P segregated to the coincidence interface between Mo(110) and N-terminated wurtzite AlN(000-1), one solute atom per 0.84 nm², matched at 6:5 surface cells, rotated by 19.5°, AlN strained by 1.4% and -0.6% by r2SCAN meta-GGA (remark: this method missed its lab check; an idealized interface, with no sites tried inside the AlN) => effect of solute on work of separation, per solute atom, Rice-Wang (positive = cohesion-enhancing, negative = embrittling), Mo-side fracture surface carrying the solute -0.93 eV, W_sep(segregated) − W_sep(clean), solute on the Mo free surface -0.18 J m-2
B at the coincidence interface of Cu(111) with Ta-terminated rock-salt TaN(111), one solute atom per 0.72 nm², matched at 13:9 surface cells, rotated by 13.9°, TaN strained by -2.3% and -2.3% by RPBE (remark: the same calculation in r2SCAN missed its lab check; an idealized interface, with no sites tried inside the TaN; the partner has distorted; the conductor would break within itself first) => effect of solute on work of separation, per solute atom, Rice-Wang (positive = cohesion-enhancing, negative = embrittling), Cu-side fracture surface carrying the solute 1.14 eV
Au at the Σ17 (530)[001] symmetrical tilt grain boundary in body-centred cubic Mo, one solute atom per 0.87 nm² by RPBE (remark: only its sign in r2SCAN was checked against measurements) => Rice-Wang embrittlement energy per solute atom, signed negative for embrittlers and positive for cohesion enhancers, solute at its lowest-energy site on either fracture surface -1.50 eV
Zr atom at the [1-100]-axis symmetric tilt grain boundary on the (11-23) plane of hcp Ru, one solute atom per 0.83 nm² by r2SCAN meta-GGA (remark: only its sign was checked against measurements; the host has moments that may be an artifact) => ΔW_sep per solute atom (Rice-Wang), as-cleaved solute site, negative for embrittlement -0.22 eV, segregation-induced change in ideal work of fracture per unit area, solute staying at its as-cleaved site -0.04 J m-2
Co substituting for Cu at the coincidence interface of Al-terminated θ-CuAl2(001) with Ti(0001), one solute atom per 1.08 nm², matched at 3:15 surface cells, rotated by 15°, Ti strained by 0.1% and -3.6% by r2SCAN meta-GGA (remark: this method missed its lab check; an idealized interface, with no sites tried inside the Ti; the partner has distorted; the host has moments that may be an artifact; the interface was relaxed in a higher electronic state; the conductor would break within itself first; the fracture surfaces are metastable) => solute-induced change in the work of separation per solute atom in the Rice-Wang model, solute on the CuAl2 side after fracture (negative = embrittling) -0.10 eV, change in work of separation per unit area, solute on the CuAl2 fracture surface -0.01 J m-2
Si substituting for Ru at the RuAl(110)/Ta-terminated WC-type TaN(0001) coincidence interface, one solute atom per 1.51 nm², matched at 6:10 surface cells, rotated by 24.7°, TaN strained by 1.6% and -0.5% by r2SCAN meta-GGA (remark: this method missed its lab check; an idealized interface, with no sites tried inside the TaN; a lower, rearranged form isn't counted; the host has moments that may be an artifact; the conductor would break within itself first) => solute-induced change in the work of separation per solute atom in the Rice-Wang model, solute on the TaN side after fracture (negative = embrittling) -0.68 eV
Mn substituting for Al at the coincidence interface of Al3Sc(111) with Si-terminated 3C-SiC(111), one solute atom per 1.16 nm², matched at 4:13 surface cells, rotated by 13.9°, SiC strained by 4.1% and 4.1% by r2SCAN meta-GGA (remark: this method missed its lab check; an idealized interface, with no sites tried inside the SiC; the conductor would break within itself first) => solute-induced change in the work of separation per solute atom in the Rice-Wang model, solute on the Al3Sc side after fracture (negative = embrittling) 0.63 eV, change in work of separation per unit area, solute on the Al3Sc fracture surface 0.09 J m-2
W substituting for Si at the Σ5 (310)[001] symmetric tilt grain boundary in fluorite CoSi2, one solute atom per 0.89 nm² by GGA-PBEsol (remark: not checked against measurements; the fracture surfaces are metastable) => Rice-Wang embrittlement energy per solute atom, signed negative for embrittlers and positive for cohesion enhancers, solute at its lowest-energy site on either fracture surface -1.29 eV
ruthenium substituted for scandium at the coincidence-site-lattice (CSL) interface of Al3Sc(111) and Ti(0001), one solute atom per 0.87 nm², matched at 1:4 surface cells, rotated by 0°, Ti strained by -1.6% and -1.6% by GGA-PBEsol (remark: the same calculation in r2SCAN missed its lab check; an idealized interface, with no sites tried inside the Ti; the conductor would break within itself first) => effect of solute on work of separation, per solute atom, Rice-Wang (positive = cohesion-enhancing, negative = embrittling), Ti-side fracture surface carrying the solute 2.22 eV
interstitial B at the NiAl(110)/N-terminated wurtzite AlN(000-1) coincidence interface, one solute atom per 0.93 nm², matched at 8:11 surface cells, rotated by 12.4°, AlN strained by 3.7% and -2.7% by r2SCAN meta-GGA (remark: this method missed its lab check; an idealized interface, with no sites tried inside the AlN; the fracture surfaces are metastable; the conductor would break within itself first) => solute-induced change in the work of separation per solute atom in the Rice-Wang model, solute on the NiAl side after fracture (negative = embrittling) -0.24 eV, change in work of separation per unit area, solute on the NiAl fracture surface -0.04 J m-2
interfacial Y in the Cu(111)/N-TiN(111) coincidence interface (N-terminated TiN), one solute atom per 0.66 nm², matched at 4:3 surface cells, rotated by 30°, TiN strained by -2.4% and -2.4% by r2SCAN meta-GGA (remark: this method missed its lab check; an idealized interface, with no sites tried inside the TiN; may depend strongly on the coverage; the two sides sheared, so it depends on the coverage) => effect of solute on work of separation, per solute atom, Rice-Wang (positive = cohesion-enhancing, negative = embrittling), Cu-side fracture surface carrying the solute 0.63 eV, W_sep(segregated) − W_sep(clean), solute on the Cu free surface 0.15 J m-2
P substituting for Ir at the IrAl(110)/Ta-terminated WC-type TaN(0001) coincidence interface, one solute atom per 1.14 nm², matched at 9:16 surface cells, rotated by 5.9°, TaN strained by -0.4% and -4.2% by GGA-PBEsol (remark: the same calculation in r2SCAN missed its lab check; an idealized interface, with no sites tried inside the TaN; the conductor would break within itself first) => solute-induced change in the work of separation per solute atom in the Rice-Wang model, solute on the TaN side after fracture (negative = embrittling) -1.85 eV
W on the Si site at the coincidence interface between tetragonal MoSi2(110) and Ti-terminated TiN(111), one solute atom per 0.71 nm², matched at 4:9 surface cells, rotated by 0.1°, TiN strained by 0.9% and 0.6% by r2SCAN meta-GGA (remark: this method missed its lab check; an idealized interface, with no sites tried inside the TiN; the conductor would break within itself first) => solute-induced change in the work of separation per solute atom in the Rice-Wang model, solute on the MoSi2 side after fracture (negative = embrittling) -0.74 eV, change in work of separation per unit area, solute on the MoSi2 fracture surface -0.17 J m-2
copper at the Σ5 (310)[001] symmetric tilt grain boundary in bcc tungsten, one solute atom per 0.79 nm² by GGA-PBEsol (remark: only its sign in r2SCAN was checked against measurements) => Rice-Wang embrittlement energy per solute atom, signed negative for embrittlers and positive for cohesion enhancers, solute at its lowest-energy site on either fracture surface -1.44 eV
tungsten on the scandium sublattice at the (113)[1-10] symmetric tilt CSL boundary (Σ = 11) in the L1_2 phase of Al3Sc, one solute atom per 1.11 nm² by RPBE (remark: not checked against measurements) => Rice-Wang embrittlement energy per solute atom, signed negative for embrittlers and positive for cohesion enhancers, solute at its lowest-energy site on either fracture surface 0.17 eV
Mg segregant at the coincidence interface between Rh(111) and β-Si3N4(0001), one solute atom per 1.56 nm², matched at 25:3 surface cells, rotated by 30°, Si3N4 strained by 2% and 2% by RPBE (remark: the same calculation in r2SCAN missed its lab check; an idealized interface, with no sites tried inside the Si3N4; the fracture surfaces are metastable) => effect of solute on work of separation, per solute atom, Rice-Wang (positive = cohesion-enhancing, negative = embrittling), Rh-side fracture surface carrying the solute 0.06 eV
Ru(0001)/β-Si3N4(0001) CSL heterointerface containing Cr, one solute atom per 1.58 nm², matched at 25:3 surface cells, rotated by 30°, Si3N4 strained by 2.6% and 2.6% by r2SCAN meta-GGA (remark: this method missed its lab check; an idealized interface, with no sites tried inside the Si3N4; the fracture surfaces are metastable) => effect of solute on work of separation, per solute atom, Rice-Wang (positive = cohesion-enhancing, negative = embrittling), Ru-side fracture surface carrying the solute 0.23 eV, W_sep(segregated) − W_sep(clean), solute on the Ru free surface 0.02 J m-2
interstitial F at the coincidence interface of IrAl(110) with O-terminated α-quartz SiO2(0001), one solute atom per 1.27 nm², matched at 10:6 surface cells, rotated by 0°, SiO2 strained by 1.4% and -0.6% by r2SCAN meta-GGA (remark: this method missed its lab check; an idealized interface, with no sites tried inside the SiO2; the partner has distorted; the host has moments that may be an artifact; the conductor would break within itself first; the fracture surfaces are metastable; the bare oxygen-rich face may have a lower form) => solute-induced change in the work of separation per solute atom in the Rice-Wang model, solute on the IrAl side after fracture (negative = embrittling) -1.58 eV, change in work of separation per unit area, solute on the IrAl fracture surface -0.20 J m-2
Be solute at the Cu(111)∥bcc-Ta(110) CSL interface, one solute atom per 0.78 nm², matched at 14:10 surface cells, rotated by 10.2°, Ta strained by 3.1% and -2.7% by RPBE (remark: the same calculation in r2SCAN missed its lab check; an idealized interface, with no sites tried inside the Ta; the conductor would break within itself first) => effect of solute on work of separation, per solute atom, Rice-Wang (positive = cohesion-enhancing, negative = embrittling), Ta-side fracture surface carrying the solute 0.78 eV
substitutional Mo at the Al site of the Σ5 (310)[001] symmetric tilt grain boundary in CsCl-type IrAl, one solute atom per 0.85 nm² by GGA-PBEsol (remark: not checked against measurements) => Rice-Wang embrittlement energy per solute atom, signed negative for embrittlers and positive for cohesion enhancers, solute at its lowest-energy site on either fracture surface 0.49 eV
grain-boundary Mg in fcc Cu, S11 (332)[1-10] symmetric tilt boundary, one solute atom per 1.20 nm² by RPBE (remark: only its sign in r2SCAN was checked against measurements) => ΔW_sep per solute atom (Rice-Wang), as-cleaved solute site, negative for embrittlement -0.02 eV
B segregated to the coincidence interface between Ir(111) and N-terminated wurtzite AlN(000-1), one solute atom per 0.77 nm², matched at 4:3 surface cells, rotated by 30°, AlN strained by 1% and 1% by r2SCAN meta-GGA (remark: this method missed its lab check; an idealized interface, with no sites tried inside the AlN; the fracture surfaces are metastable; includes a transfer of charge that parted faces wouldn't have) => solute-induced change in the work of separation per solute atom in the Rice-Wang model, solute on the AlN side after fracture (negative = embrittling) -2.59 eV, change in work of separation per unit area, solute on the AlN fracture surface -0.54 J m-2
Zn at the Σ9 (114)[1-10] symmetric tilt grain boundary in fcc Ir, one solute atom per 1.25 nm² by RPBE (remark: only its sign in r2SCAN was checked against measurements; the parted cell's thin grains changed as it relaxed) => Rice-Wang embrittlement energy per solute atom, signed negative for embrittlers and positive for cohesion enhancers, solute at its lowest-energy site on either fracture surface -0.81 eV
Zn at the coincidence-site interface joining Mo(110) to TiN(001), one solute atom per 0.84 nm², matched at 12:10 surface cells, rotated by 26.2°, TiN strained by -1.9% and -4.1% by RPBE (remark: the same calculation in r2SCAN missed its lab check; an idealized interface, with no sites tried inside the TiN; the fracture surfaces are metastable) => effect of solute on work of separation, per solute atom, Rice-Wang (positive = cohesion-enhancing, negative = embrittling), Mo-side fracture surface carrying the solute -1.64 eV
Sb-for-Si substitution at the commensurate tetragonal MoSi2(110)/bcc Ta(110) interface, one solute atom per 1.06 nm², matched at 3:7 surface cells, rotated by 24.7°, Ta strained by 1.4% and -3.1% by RPBE (remark: the same calculation in r2SCAN missed its lab check; an idealized interface, with no sites tried inside the Ta; the conductor would break within itself first) => solute-induced change in the work of separation per solute atom in the Rice-Wang model, solute on the MoSi2 side after fracture (negative = embrittling) -2.12 eV
interstitial H at the (113) twin grain boundary in C54-phase TiSi2, one solute atom per 0.72 nm², with a the shortest axis and c the longest by GGA-PBEsol (remark: not checked against measurements; the fracture surfaces are metastable) => Rice-Wang embrittlement energy per solute atom, signed negative for embrittlers and positive for cohesion enhancers, solute at its lowest-energy site on either fracture surface -0.94 eV
Ti segregated to the coincidence interface between Cu(111) and Al-terminated wurtzite AlN(0001), one solute atom per 0.72 nm², matched at 13:9 surface cells, rotated by 13.9°, AlN strained by -2.2% and -2.2% by RPBE (remark: the same calculation in r2SCAN missed its lab check; an idealized interface, with no sites tried inside the AlN; the conductor would break within itself first; includes a transfer of charge that parted faces wouldn't have) => solute-induced change in the work of separation per solute atom in the Rice-Wang model, solute on the AlN side after fracture (negative = embrittling) 1.54 eV
P at the coincidence interface of Ir(111) with N-terminated WC-type TaN(0001), one solute atom per 1.02 nm², matched at 16:13 surface cells, rotated by 13.9°, TaN strained by 2.7% and 2.7% by r2SCAN meta-GGA (remark: this method missed its lab check; an idealized interface, with no sites tried inside the TaN; the fracture surfaces are metastable) => solute-induced change in the work of separation per solute atom in the Rice-Wang model, solute on the TaN side after fracture (negative = embrittling) 0.27 eV, change in work of separation per unit area, solute on the TaN fracture surface 0.04 J m-2
Nb at the CSL interface of Mo(110) with two graphene layers, one solute atom per 1.12 nm², matched at 16:22 surface cells, rotated by 6.2°, graphene strained by -0.1% and -2.6% by r²SCAN+rVV10 (remark: the same calculation in r2SCAN missed its lab check; an idealized interface, with no sites tried inside the graphene) => effect of solute on work of separation, per solute atom, Rice-Wang (positive = cohesion-enhancing, negative = embrittling), Mo-side fracture surface carrying the solute 0.35 eV, W_sep(segregated) − W_sep(clean), solute on the Mo free surface 0.05 J m-2
Co substituting for Mo at the coincidence interface of tetragonal MoSi2(110) with β-Si3N4(0001), one solute atom per 0.53 nm², matched at 3:1 surface cells, rotated by 29.9°, Si3N4 strained by 3.1% and 2.8% by r2SCAN meta-GGA (remark: this method missed its lab check; an idealized interface, with no sites tried inside the Si3N4; the fracture surfaces are metastable) => solute-induced change in the work of separation per solute atom in the Rice-Wang model, solute on the MoSi2 side after fracture (negative = embrittling) 0.56 eV, change in work of separation per unit area, solute on the MoSi2 fracture surface 0.17 J m-2
interfacial Ge in the Ru(0001)/N-TiN(111) coincidence interface (N-terminated TiN), one solute atom per 1.01 nm², matched at 16:13 surface cells, rotated by 13.9°, TiN strained by 0.3% and 0.3% by r2SCAN meta-GGA (remark: this method missed its lab check; an idealized interface, with no sites tried inside the TiN) => effect of solute on work of separation, per solute atom, Rice-Wang (positive = cohesion-enhancing, negative = embrittling), Ru-side fracture surface carrying the solute -1.32 eV, W_sep(segregated) − W_sep(clean), solute on the Ru free surface -0.21 J m-2
interstitial N at the coincidence interface of Pnma NiSi(010) with Ta-terminated WC-type TaN(0001), one solute atom per 1.42 nm², matched at 5:19 surface cells, rotated by 7.4°, TaN strained by 3.5% and -3% by r2SCAN meta-GGA (remark: this method missed its lab check; an idealized interface, with no sites tried inside the TaN; the host has moments that may be an artifact; the conductor would break within itself first) => solute-induced change in the work of separation per solute atom in the Rice-Wang model, solute on the TaN side after fracture (negative = embrittling) -1.71 eV, change in work of separation per unit area, solute on the TaN fracture surface -0.19 J m-2